Computed values

formula; system; theory; remark; result
oxygen vacancy with incorporated hydrogen near the interface between amorphous SiO2 and the amorphous InGaZnO4 beneath it; 0.1 Å into the a-SiO2 from interface 2; HSE; "one site in one model; the passivant doesn't stay bonded at the defect"; "net magnetic moment (spin only) in charge state +1 0.00 Bohr magnetons; d_min of the H atom (bond to O, q = +1) 0.982 Å; q_IAO(H), charge state +1 0.37 e"
transition state of the gas-phase ligand exchange Ru(CH3)Cp(CO)2 + SiH3N(CH3)2 → Ru(N(CH3)2)Cp(CO)2 + SiH3CH3; singlet PES; ωB97X-D3(BJ); -; "magnitude of the imaginary vibrational frequency 340 cm-1; Hirshfeld charge of the first reactant fragment 0.09 e"
Si-N cleavage reaction in silicon nitride wet etching by aqueous HF2⁻ (model cluster Si(NHSiH3)(OH)2-NHSiH3); associative pathway, 3 additional explicit waters, etchant concentration 1 mol/L; r2SCAN-D4/SMD//B3LYP-D4; this method missed its lab check; "relative Gibbs energy of intermediate 1 (adduct, 25 °C, separated reactants = 0) 18.6 kJ/mol; Gibbs free energy of TS2 (2 H transfers) relative to the separated reactants at 25 °C 36.1 kJ/mol; G(INT2, adduct) − G(separated reactants) at 25 °C -2.4 kJ/mol; Gibbs free energy of the third intermediate (adduct) relative to the separated reactants at 25 °C -2.7 kJ/mol"
interstitial F near the Si4O5N2/Si(001) interface; d = 0.6 Å from interface 2 into a-Si4O5N2, bonding: 1 Si (q = +1), 1 Si (q = -1); HSE; one site in one model; "net magnetic moment (spin only) in charge state +1 0.00 Bohr magnetons; d_min of the F atom (bond to Si, q = +1) 1.576 Å; q_IAO(F), charge state +1 -0.52 e"
the reaction CH3CH(CH3)OH* → CH3C(CH3)OH* + H* on Mo(110) precovered with 10.7 CO per nm²; 1.12 nm² cell; r2SCAN+rVV10//rev-vdW-DF2; "the same calculation in rev-vdW-DF2 missed its lab check on clean surfaces' barriers; the barrier may be too high, as the path starts above the reactants' lowest state; the layer rearranges into a higher form than its reference, and a lower one may exist; the barrier may be too low, as DFT didn't follow the whole path"; "transition-state energy relative to the adsorbed reactant 1.20 eV; transition-state energy referenced to the vapour-phase reactant 0.93 eV"
OH-covered bixbyite In2O3(111), bridging OH site density 3.4 per nm²; reaction O-H* + SnCl4 → O-SnCl3* + HCl (first ligand exchange), slab model with a 1.78 nm² lateral cell; transition-state theory on ωB97M-V//r2SCAN+rVV10; "r2SCAN+rVV10 missed its lab check on barriers; a lower path may exist; the products lie above the transition state"; "log10(k/s⁻¹) from the adsorbed state at 100 °C -4.9; log10(k/s⁻¹) from the adsorbed state at 200 °C -1.1; log10(k/s⁻¹) from the adsorbed state at 300 °C 1.5; log10(k/s⁻¹) from the adsorbed state at 400 °C 3.2"
unfunctionalized GaN(10-10); ordered monolayer of the sulfonic acid C4H10O3S (R-SO3H → RSO3* + H*, R = butyl, H* on a surface anion), 2.43 × 10¹⁴ molecules/cm², 2 per cell; optB88-vdW on rev-vdW-DF2 geometries; not checked against measurements; average reaction energy per adsorbate (uncoated surface and gas as reference, negative = favourable) -4.29 eV
Si(OSiH3)2(OH)–CH3 + HF·H3O⁺ (aqueous Si–C cleavage, low-k OSG cluster model); 3 more waters included explicitly, 1 mol dm⁻³ etchant with its components already associated, proceeds associatively, not by the lowest path found; r2SCAN-D4/SMD//B3LYP-D4; this method missed its lab check; ΔG‡(25 °C, largest rise from reactants or any earlier minimum) 156.3 kJ/mol